{"compound": "Ag4BaPSb", "space_group": "R3m", "method": "DFT (PBEsol)", "remark": "doubtful: the average over energy may be far from the value at the Fermi level itself, and can even change the other way", "density of states within about 0.2 eV of the Fermi level [states/eV per atom]": 0.173}
{"compound": "Cu2CoSnSe4", "space_group": "Fmm2", "system": "-1.5% uniaxial strain along [001]", "method": "DFT (PBEsol)", "magnetic moment [μB/atom]": 0.00}
{"compound": "Ta2CaO6", "space_group": "P4_2/mnm", "method": "MACE-MPA-0 (machine-learned potential)", "remark": "without LO-TO splitting", "highest zone-center phonon [cm-1]": 865}
{"compound": "CdMnSe2", "space_group": "Cm", "method": "DFT (PBEsol)", "magnetic moment [μB/atom]": 0.00}
{"compound": "ordered Ta0.25Nb0.75S2", "space_group": "P2/m", "system": "+1.5% biaxial strain in the (001) plane", "method": "RPBE", "density of states within about 0.4 eV of the Fermi level [states/eV per atom]": 0.567}
{"compound": "ScAl7N8", "space_group": "Pm", "method": "DFT (PBE)", "density [g/cm³]": 3.234, "mean distance to the nearest neighbour [Å]": 1.911, "lattice constant a [Å]": 5.513, "lattice constant b [Å]": 3.174, "lattice constant c [Å]": 10.15, "β of the conventional cell [°]": 90.06}
{"compound": "HgPbSSe", "space_group": "R3m", "method": "PET-OMat-S (machine-learned potential)", "remark": "without LO-TO splitting", "highest zone-center phonon [cm-1]": 169}
{"compound": "HgCdCl2Br2", "space_group": "P2_1/m", "system": "+0.8% uniaxial strain along [010]", "method": "PBE+D3(BJ)", "energy relative to the unstrained cell [meV/atom]": 0.102, "uniaxial stress, positive in tension [GPa]": 0.196}
{"compound": "Ge7C", "space_group": "P-43m", "system": "+3% biaxial strain in the (001) plane, other dimensions held", "method": "DFT (PBEsol)", "mean distance to the nearest neighbour [Å]": 2.273, "shortest distance from C to its first shell of neighbours [Å]": 2.147, "longest distance from C to its first shell of neighbours [Å]": 2.147}
{"compound": "ThPtSn", "space_group": "F-43m", "method": "PET-OMat-S (machine-learned potential)", "bulk modulus [GPa]": 111}
{"compound": "Pd3PtSr2As4", "space_group": "Cm", "system": "+2.4% biaxial strain in the (001) plane", "method": "PET-MAD-S 1.6 (machine-learned potential)", "volume [Å³/atom]": 20.7}
{"compound": "alpha-MoB", "system": "+1% biaxial strain in the (100) plane", "method": "DFT (r2SCAN)", "lattice constant c [Å]": 17.15, "density [g/cm³]": 8.472, "mean distance to the nearest neighbour [Å]": 2.097, "shortest distance from B to its first shell of neighbours [Å]": 1.862, "longest distance from B to its first shell of neighbours [Å]": 1.884, "strain normal to the (100) plane [%]": -0.635, "expt.": "unstrained MoB (tetragonal, I41/amd): a = 3.11, c = 16.95 Å; unstrained MoB (α, tetragonal, I41/amd): density 8.77 g/cm³ (theoretical density)"}
{"compound": "Zn2Cd2S3Se", "space_group": "P3m1", "method": "DFT (r2SCAN)", "remark": "doubtful: it includes the strain energy of another functional's geometry", "formation energy [eV/atom]": -0.86}
{"compound": "SnZrSSe3", "space_group": "P3m1", "system": "-1.2% biaxial strain in the (0001) plane", "method": "rev-vdW-DF2", "energy relative to the unstrained cell [meV/atom]": 3.133, "mean in-plane stress, positive in tension [GPa]": -1.651}
{"compound": "Pd2PbO3", "space_group": "Cmmm", "system": "at 12 GPa", "method": "DFT (r2SCAN)", "density of states within about 0.2 eV of the Fermi level [states/eV per atom]": 0.549}
{"compound": "NaSrP", "space_group": "P-62m", "system": "-0.5% biaxial strain in the (0001) plane", "method": "DFT (PBE)", "volume [Å³/atom]": 25.5}